Simulation summary

1. [Zr(H3SiO4)2(OH)3(H2O)]⁻ in aqueous solution, distorted octahedral, singlet, ligand bound by 2 O, protonated at O ×6; ligand, in any protonation state: silicate: B3LYP-D4/C-PCM with no outer waters highest harmonic wavenumber 3859 cm-1
2. aqueous [Hf(H3SiO4)2(OH)4]²⁻, octahedral, singlet, ligand bound by 2 O, protonated at O ×6; ligand, in any protonation state: silicate: B3LYP-D4/C-PCM with no outer waters highest harmonic wavenumber 3842 cm-1